First-principles data

scandium indium nitride ScIn2N3 (No. 156) by DFT-HSE06 → V/N 15.1 Å3/atom